* an O vacancy near the interface of Al2SiO5 on GaN(0001), 2.5 Å into the amorphous Al2SiO5 from interface 2, the N face, (000-1), of GaN against Al2SiO5, at a site bonded to 1 Al + 1 Si: HSE06 (remark: one site in one model; a metastable level; a nearby site is lower; a lower state of another sort isn't counted; not converged with the cell's size; a lower structure may be missing; this method missed its lab check) ε(+2/+1) − E_VBM, GaN 2.39 eV, E_c − E(+2/+1), GaN 0.82 eV, +2/+1 trap level above the valence band edge of amorphous Al2SiO5 3.30 eV, trap level (+2/+1) below E_C of a-Al2SiO5 2.41 eV
* interstitial H in the near-interface region of the Si3N4/GaN(1-100) system, 4.6 Å from interface 2 in a-Si3N4, bonded to 1 N for q = +1 and to 1 Si for q = -1: TASK (remark: one site in one model; one charge is only metastable; the same calculation in HSE06 missed its lab check) ε(+1/0) − E_VBM, GaN 5.68 eV, ε(+1/-1) − E_VBM, GaN 3.37 eV
* •N≡Ga3 dangling bond with an added F, near the interface of SiO2 on polar-face GaN, d = 1.1 Å into GaN, interface 2: N-polar GaN(000-1)/SiO2: HISS (remark: one site in one model; a metastable level in HSE06; a lower structure may be missing; the carrier is trapped on other atoms nearby; the same calculation in HSE06 missed its lab check) ε(+1/0) − E_VBM, GaN 0.90 eV
* an N vacancy near the interface of HfO2 on GaN(0001), 1.5 Å into the GaN from interface 1, the Ga face, (0001), of GaN against HfO2, at a site bonded to 4 Ga: TASK (remark: one site in one model; one charge is only metastable; not converged with the cell's size; the same calculation in HSE06 missed its lab check) ε(-1/-2) − E_VBM, GaN 3.59 eV, ε(-1/-3) − E_VBM, GaN 3.48 eV, ε(-2/-3) − E_VBM, GaN 3.38 eV
* substitutional C on the N site near the interface of Al2O3 on GaN(0001), d = 1.5 Å into GaN, interface 1: Ga-polar GaN(0001)/Al2O3: r2SCAN (remark: one site in one model; one charge is only metastable; includes a wider rearrangement of the stack; its depth differs with its charge; the same calculation in HSE06 missed its lab check) ε(+4/+3) − E_VBM, GaN -0.47 eV
* an Al vacancy near the interface of pseudomorphic Al0.5Ga0.5N on GaN(0001), 1.6 Å into the Al0.5Ga0.5N from interface 1, the Ga face, (0001), of GaN against Al0.5Ga0.5N, at a site bonded to 4 N: TASK (remark: one site in one model; the same calculation in HSE06 missed its lab check) ε(0/-1) − E_VBM, GaN 0.85 eV, ε(-1/-2) − E_VBM, GaN 1.28 eV, ε(-2/-3) − E_VBM, GaN 1.66 eV
* a Ga vacancy near the interface of pseudomorphic Al0.25Ga0.75N on GaN(0001), 4.2 Å into the Al0.25Ga0.75N from interface 1, the Ga face, (0001), of GaN against Al0.25Ga0.75N, at a site bonded to 4 N: HISS (remark: one site in one model; a metastable level in HSE06; a broken-symmetry spin state; the same calculation in HSE06 missed its lab check) ε(+1/0) − E_VBM, GaN 1.43 eV